First-principles data

## A15 V3Sn in Pm-3n
DFT-r2SCAN results
density of states within about 0.4 eV of the Fermi level: 1.268 states/eV per atom

## ZnGeO3 in No. 62, P dopant on an O site (4-fold site), site fraction 1/24
DFT-HSE06 results
substitution energy: 6.7 eV

## SnLiRbCl6 in No. 149
WC results
remark: doubtful: it includes the strain energy of another functional's geometry
formation energy: -1.5 eV per atom

## Rb8Na4Bi3As in Imm2
DFT-r2SCAN results
volume: 42 Å³ per atom

## Ru3Co in P-6m2, neutral Ru vacancy (next to 12 Ru), 36-atom cell
DFT-PBEsol results
density of states within about 0.4 eV of the Fermi level: 1.008 states/eV per atom
spin polarisation near the Fermi level: -3.57 %
largest spin moment on one atom: 1.278 μB

## GaInP2 (11-20) surface in No. 156, 6.0 Å slab
DFT-r2SCAN results
surface energy: 0.7 J/m²

## BiAlTe3 in P21/m, (010) surface, 16.6 Å film
MS0 results
electron affinity: 4.2 eV

## TiNi4Cu3 in Fmmm
DFT-PBEsol results
density of states within about 0.4 eV of the Fermi level: 0.647 states/eV per atom

## Cu2NiAsS4 in I-42m, (100) surface, 13.0 Å film
DFT-r2SCAN results
work function: 5.2 eV

## gamma-In4Ag9, neutral Ag-on-In antisite (9-fold site), supercell of 52 atoms
DFT-PBEsol results
density of states within about 0.4 eV of the Fermi level: 0.206 states/eV per atom

## Al3IrHf3Si2 in No. 189
DFT-PBEsol results
bulk modulus: 155 GPa

## Ga2NP in Cm, neutral Ga vacancy (site 1 of 4), 32-atom cell, from the pure elements
DFT-PBEsol results
formation energy: 2.4 eV

## RbCrCl3 in C2/c
HSEsol results
remark: not the ground state
theoretical band gap: 3.2 eV

## ZnTi3 in No. 221
DFT (LDA) results
density of states within about 0.4 eV of the Fermi level: 1.219 states/eV per atom

## Ni2Mn in No. 141
MEAM (force field) results
lowest optical phonon at the zone centre (negative if imaginary): 94.49 cm⁻¹

## GaAl3BaO7 in No. 173
DFT-HSE06 results
formation energy: -2.9 eV per atom